Simulation summary

Q: What does DFT (PBEsol) give for intermetallic MgPt$_{4}$Ni$_{4}$ (space group I4/mmm)?
A: The elastic constant C13 is 178.3 GPa, the elastic constant C33 is 290.6 GPa, the elastic constant C44 is 136.3 GPa, the highest zone-centre vibration of the computed cell is 364.1 cm⁻¹, the largest spin moment on one atom is 0.395 μB and the Poisson's ratio (Hill average) is 0.310.

Q: What does DFT (PBEsol) give for intermetallic VCo$_{8}$ (space group I4/mmm) (remark: doubtful)?
A: The elastic constant C13 is 191.0 GPa, the elastic constant C33 is 332.6 GPa, the elastic constant C44 is 170.4 GPa, the largest spin moment on one atom is 1.373 μB, the Poisson's ratio (Hill average) is 0.283 and the longitudinal speed of sound in a polycrystal is 6.577 km/s.

Q: What does BEEF-vdW give for BaMgAsH (space group P4/nmm)?
A: The elastic constant C13 is 22.30 GPa, the elastic constant C33 is 41.61 GPa, the elastic constant C44 is 25.90 GPa, the Poisson's ratio (Hill average) is 0.215, the longitudinal speed of sound in a polycrystal is 4.029 km/s and the transverse speed of sound in a polycrystal is 2.428 km/s.

Task: estimate the DFT (PBEsol) result for intermetallic PdNiSn$_{2}$ (space group P$\bar{3}$m1).
Answer: elastic constant C13 96.16 GPa, elastic constant C33 201.1 GPa, elastic constant C44 75.01 GPa, Poisson's ratio (Hill average) 0.344, longitudinal speed of sound in a polycrystal 4.473 km/s and transverse speed of sound in a polycrystal 2.179 km/s